clean Ru(0001) surface, (cyclopentadienyl)trimethoxohafnium adsorbed on a full inhibitor layer of (dimethylamino)trimethylsilane (bound by SiMe3(NMe2) → SiC5H14N* + ½ H2; 1.9 per nm²), 1.57 nm² supercell by r²SCAN+rVV10 -> shortest distance from the molecule's Hf to an inhibitor's H 3.34 Å, vertical distance of the precursor's Hf above the undisturbed layer's highest heavy atom 1.4 Å, net Bader charge on the adsorbed molecule -0.01 e
α-cristobalite SiO2(101) with 4.9 single silanols per nm², after replacing 3.7 OH per nm² by F, 1.63 nm² cell by r²SCAN+rVV10 -> valence band edge of the slab, referenced to the vacuum level -8.82 eV, absolute conduction band edge energy of the slab (vacuum scale) -1.98 eV
8-cation-layer CeO₂(110) slab (fluorite, Fm-3m) in vacuum, O → 2 F substitution, 2 per 42 Å² on each side by one-shot HSE06 on r²SCAN+rVV10 orbitals and geometries (remark: not checked against measurements; one-shot gaps come out too wide in this compound; the k-mesh can miss a band edge) -> depth of the bulk conduction band minimum below the mean vacuum level of the two faces 5.54 eV
isolated neutral Tc–Bi atom pair, lowest-energy spin-unrestricted solution found by scalar-relativistic r²SCAN -> expectation value of S² at a separation of 0.9 Å 0.00, expectation value of S² at a separation of 1 Å 2.01, expectation value of S² at a separation of 1.1 Å 2.01, expectation value of S² at a separation of 1.2 Å 2.01, expectation value of S² at a separation of 1.3 Å 0.00, expectation value of S² at a separation of 1.4 Å 0.00
reaction cyclo[C(CH2CH3)(SiCl)CHCHCHCH]* → cyclo[C(CH2CH3)(Si)CHCHCHCH]* + Cl* on Ni/Si-terminated NiSi(010) (axes b < a < c) by harmonic transition-state theory on r²SCAN+rVV10//rev-vdW-DF2 (remark: the same calculation in rev-vdW-DF2 missed its lab check on barriers) -> log10 of the forward rate constant in s⁻¹ at 200 °C 9.5, log10 of the forward rate constant in s⁻¹ at 300 °C 10.1, log10 of the forward rate constant in s⁻¹ at 400 °C 10.5, log₁₀(k_−1/s⁻¹), reverse step, per site with θ = 1 for each reacting adsorbate, T = 300 °C 8.7
isolated Fe atom on a suspended pristine 1T-ZrS₂ monolayer, TS for passing through the sheet by r²SCAN+rVV10 -> atom-to-midplane distance of the sheet 0.20 Å, electrons lost by Fe according to Bader charge analysis 0.49 e, Hirshfeld magnetic moment of Fe 2.49 μB, net magnetic moment (spin) 2 μB, distance of closest approach between Fe and S atoms 2.18 Å, distance of closest approach between Fe and Zr atoms 2.48 Å
gas-phase reaction Si(CH3)3(N(CH3)2) + SiH(OSiH3)3 → Si(CH3)3(Si(OSiH3)3) + HN(CH3)2, second reactant: a molecular model of a hydride; surface modeled: silica by ωB97X-D3(BJ) -> change in entropy from reactants to products at 298 K and 1 bar -0.2 J/(mol K), ΔZPE of reaction 5.2 kJ/mol
gaseous Cr(PF3)⁻, sextet, anion of: (trifluorophosphine)chromium by ωB97X-D3(BJ) -> zero-point vibrational energy (ZPVE) 0.227 eV, lowest harmonic vibrational wavenumber 93 cm⁻¹, ω_max (harmonic) 798 cm⁻¹
gas-phase reaction RuO4 + Si(OOH)(OSiH3)3 → RuO3(OOSi(OSiH3)3)(OH), second reactant: a molecular model of a hydroperoxide; surface modeled: silica by PBE0-D3(BJ)//ωB97X-D3(BJ) (remark: not checked against measurements; a species has a lower, rearranged form) -> heat of reaction ΔH at 298 K 60.4 kJ/mol
monoclinic ZrO₂ (space group P21/c) with 12.5% Si on the cation sublattice, the dopants stacked plane by plane in adjacent cation planes perpendicular to the c axis of the polar phase, Zr₂₈Si₄O₆₄ supercell, cell shape and volume relaxed to zero stress by r2SCAN (remark: not checked against measurements; the monoclinic phase is strongly distorted) -> one third of the trace of the optical dielectric tensor 4.66
non-crystalline In-Ga oxide of metal composition In:Ga = 3:1, Ga atom (with a share of the trapped electrons; neighbours O at 1.86, 1.89 and 1.90 Å; nearest metal In at 2.59 Å; 2.46 Å from the defect) at interstitial H (charge -1; as a hydroxyl; nearest metals Ga at 2.5 Å, In at 2.6 Å, In at 2.9 Å, Ga at 3.0 Å and In at 3.1 Å) by r2SCAN (remark: not checked against measurements; a learned potential made the glass; metals trap two of the electrons, and in HSE06 such forms are almost never as stable as charge +1; without the cell's charged background, about 0.2 eV higher per unit of positive charge; with the core hole its sign may differ) -> initial-state Ga 1s core-level binding energy shift relative to the Ga average in the defect-free film 0.23 eV, initial-state contribution to the Ga 1s binding energy shift, referenced to the same atom with no defect present 0.28 eV
the gas-phase reaction SbEt3 + NH3 → SbEt2(NH2) + C2H6 by transition-state theory on CCSD(T)//PBE0-D3(BJ) (remark: not checked against measurements; the barrier from the reactants' complex may be much higher) -> log10 of the pseudo-first-order rate constant in s⁻¹ at 100 Pa of co-reactant and 200 °C -20.4, log10 of the pseudo-first-order rate constant in s⁻¹ at 100 Pa of co-reactant and 300 °C -16.3, log10 of the pseudo-first-order rate constant in s⁻¹ at 100 Pa of co-reactant and 400 °C -13.5
wurtzite beryllium oxide, substitutional As on the Be site by r²SCAN with HSE06 band edges (remark: such peaks were too low in GaN) -> photoluminescence peak energy for radiative recombination of a valence-band hole with the defect in charge state 0 3.69 eV
aqueous reaction HOOCCOOH + Ta(O)(OH)2(OTa(O)(OH)2) → Ta(O)(OH)2(OC(O)(C(O)(OH))) + Ta(O)(OH)3, 1 mol dm⁻³ in pure water, undissociated forms, no explicit solvent by LC-ωPBE-D3(BJ)/SMD//B3LYP-D4 (remark: checked against only a few measurements) -> reaction free energy at 25 °C 17.0 kJ/mol
hydroxylated α-Al2O3(0001), with 15.3 bridging OH per nm², surface O atom (bonded to 2 Al, and to Hf of the adsorbate; accepting an H bond from O; level with the adsorbate-free surface's top heavy atom) beside the adsorbed product of the step O-HfCl3* + H2O → O-HfCl2(OH)* + HCl (earlier: HfCl4 binds at O-H and loses Cl as HCl), coverage 0.73 per nm² by HSE06 ΔSCF on r²SCAN+rVV10 geometries (remark: its lab check passed, but had no case like this; the product may have lower forms) -> O 1s core-electron binding energy (CEBE) from the adsorbate-free substrate's vacuum level on a scale anchored to one measured line 534.05 eV, O 1s chemical shift referenced to the substrate's own O 1s line -0.10 eV
the reaction CH3CH(CH3)OH* → CH3CH(CH3)O* + H* on Cu(111) by optB88-vdW//rev-vdW-DF2 (remark: not checked against measurements) -> reaction energy relative to isolated adsorbed species, without coadsorbate interactions -0.12 eV
clean Co(0001) surface, O atom (bonded to O, and to Co of the surface) of intact adsorbed O2, at a coverage of 1.19/nm² by r²SCAN ΔSCF on r²SCAN+rVV10 geometries (remark: not checked against measurements; at best metastable, as a reacted form is lower) -> O 1s BE shift from O with 2 bonded H neighbors in H₂O vapor (WF of the adsorbate-free surface added) -4.95 eV, O 1s binding-energy shift excluding final-state relaxation, with the pre-adsorption surface work function added (reference: O bonded to 2 H in gas-phase H₂O) 1.67 eV, screening contribution ΔE_scr to the O 1s XPS shift from O with 2 H nearest neighbours in H₂O vapour, after adding the surface's pre-adsorption work function -6.62 eV
Mn substituting for Al at the Σ5 (310)[001] symmetric tilt grain boundary in θ-CuAl2, most stable site, one solute atom per 0.91 nm² by r2SCAN -> closest Mn-Al separation at the solute atom 2.65 Å, closest Mn-Cu separation at the solute atom 2.92 Å, net atomic charge of the Mn solute (Bader) 0.24 e, atomic magnetic moment of the Mn solute, Hirshfeld partitioning 3.81 μB, Voronoi volume V_V of solute Mn 17.1 Å³
interstitial H in a non-crystalline In-Ga-Zn mixed oxide (In:Ga:Zn = 1:2:1 by moles of metal) by r²SCAN + transition-state theory (remark: a learned potential made the glass; the activation energy is too high, to judge by measurements) -> sample-to-sample standard deviation of the diffusion activation energy, charge +1, 100–400 °C 0.17 eV
gaseous GeF4(NH3), name: amminetetrafluorogermanium by ωB97M-V//ωB97X-D3(BJ) -> nitrogen 2p content of the orbital vacated by vertical electron removal 48 %, fluorine 2p content of the orbital vacated by vertical electron removal 46 %, nitrogen 2s content of the orbital vacated by vertical electron removal 4 %, RMS radius of the orbital vacated by vertical ionization 1.7 Å
clean, flat Si-terminated C40-VSi₂(101̄1) surface, as-cut spacing of 0.60 Å from the top layer to the (Si) layer below, primitive surface cell by r2SCAN (remark: not checked against measurements) -> fraction of electrons undergoing interband reflection 0.18
amorphous InGaZnO_x (In/Ga/Zn molar ratio 3/1/1), O atom (bonded to 3 In and 1 Zn at 2.01 to 2.47 Å), quenched, defect-free, sample ID 3 by r²SCAN with semicore states (remark: such values missed their lab check; a learned potential made the glass) -> ¹⁷O QCC (C_Q) -1.89 MHz
polar orthorhombic (Pca21) HfO2 with La on 6.25% of the cation sites and compensating vacancies on 1.56% of the O sites, (111) film at 0% biaxial strain, one quasi-random Hf30La2O63 cell by LDA (remark: not checked against measurements) -> average low-frequency dielectric constant at constant strain 22.1, ε_zz^S (static, z along the film normal) 22.2, one third of the trace of the optical dielectric tensor 5.14, static dielectric constant for E ∥ a (long axis), clamped cell 19.8, b-axis static k value at fixed strain 23.7, static dielectric constant along the polar c axis at fixed strain 22.7
gas-phase reaction MoO2(Me-amd)2 + H2 → MoO2H(Me-amd) + HMe-amd, Me-amd: N,N'-dimethylacetamidinato by transition-state theory on PBE0-D3(BJ) (remark: not checked against measurements) -> log10 of the pseudo-first-order rate constant in s⁻¹ at 100 Pa of co-reactant and 200 °C -8.0, log10 of the pseudo-first-order rate constant in s⁻¹ at 100 Pa of co-reactant and 300 °C -6.0, log10 of the pseudo-first-order rate constant in s⁻¹ at 100 Pa of co-reactant and 400 °C -4.6
the gas-phase ion-pair formation e⁻ + VO(NH2) → VO⁺ + NH2⁻ + e⁻ by ωB97M-V//ωB97X-D3(BJ) (remark: not checked against measurements) -> thermochemical onset at 0 K 9.96 eV
an O vacancy holding one H in amorphous In-Ga oxide (In:Ga = 2:1), charge -1, with H bonded to Ga at 1.80 Å, In at 1.97 Å, In at 2.41 Å, and 2.43 Å from the nearest O by r2SCAN (remark: a learned potential made the glass; this method's wavenumbers just missed their lab check) -> highest harmonic vibrational frequency of H 1165 cm⁻¹, net charge on H by Bader partitioning -0.51 e
ligand detachment step Al(N(CH₃)₂)(a) → Al(a) + N(CH₃)₂(a) on the Mo(321) slab by RPBE//rev-vdW-DF2 (remark: this method puts whole depositions too far uphill) -> reaction energy relative to isolated adsorbed species, without coadsorbate interactions -0.46 eV
amorphous InGaZnO_x (In/Ga/Zn molar ratio 1/3/6), Zn atom (bonded to 4 O; 3.41 Å from the defect) at an O vacancy holding one H (charge -1; as H on metal; the missing O was bonded to 1 Ga and 2 Zn; nearest metals Ga at 1.5 Å, Zn at 1.7 Å, Zn at 1.8 Å, Zn at 2.7 Å and Ga at 3.3 Å) by r2SCAN (remark: not checked against measurements; a learned potential made the glass; metals trap two of the electrons, and in HSE06 such forms are almost never as stable as charge +1; without the cell's charged background, about 0.2 eV higher per unit of positive charge; with the core hole its sign may differ) -> initial-state Zn 1s core-level binding energy shift relative to the Zn average in the defect-free film 0.60 eV, initial-state contribution to the Zn 1s binding energy shift, referenced to the same atom with no defect present 0.14 eV
tungsten disilicide (WSi₂) [I4/mmm], freestanding 2.97 nm (101) film, atomic layers: 30, termination: Si on W (both faces), unrelaxed first interlayer spacing: 0.99 Å, temperature: 300 K, current direction: [11̄1̄] by PBEsol on rescaled r²SCAN geometries (remark: not checked against measurements) -> ballistic conductance per unit width for a Fermi level shift of -0.2 eV 10.0 G₀/nm, ballistic conductance per unit width for a Fermi level shift of -0.1 eV 9.48 G₀/nm, ballistic conductance per unit width for a Fermi level shift of +0.1 eV 8.31 G₀/nm, ballistic conductance per unit width for a Fermi level shift of +0.2 eV 7.08 G₀/nm
the gas-phase dissociative ionization e⁻ + PH2(SMe) → PH2⁺ + SMe + 2 e⁻ by ωB97M-V//ωB97X-D3(BJ) (remark: not checked against measurements) -> thermochemical onset at 0 K 12.43 eV
Ru(0001) (bare) versus SiOCH, represented by methylated amorphous SiO₂ with 2.8 Si–CH₃ and 1.4 OH per nm², initial uptake of (2,4-dimethylpentadienyl)(ethylcyclopentadienyl)ruthenium after the inhibitor butylphosphonic acid (100 Pa; a layer with a one-molecule gap in each cell wherever it stays, which leaves SiOCH with none), 10 Pa precursor partial pressure by transition-state theory on rev-vdW-DF2//r²SCAN+rVV10 (no better than guessing on published processes) (remark: this method missed its lab check on sticking probabilities; first steps on ideal surfaces, not a film's selectivity; one patch of a glass that a learned potential made; the slab may have a lower form; this approach missed its lab check on selectivity; uptake on Ru(0001) is rough; uptake on SiOCH may be too low) -> log10[uptake rate on Ru(0001) / uptake rate on SiOCH] at 250 °C -20.3
amorphous-phase In₂O₃, O atom (bonded to 4 In; 3.71 Å from the defect) at interstitial H (charge -1; as a hydroxyl; nearest metals In at 2.6 Å, In at 2.7 Å, In at 3.0 Å, In at 3.2 Å and In at 3.2 Å) by HSE06 on r²SCAN geometries (remark: such values missed their lab check; a learned potential made the glass; it may ionize in a larger cell; metals trap two of the electrons, and in HSE06 such forms are almost never as stable as charge +1; includes a lasting rearrangement of the glass) -> ¹⁷O QCC (C_Q) 3.77 MHz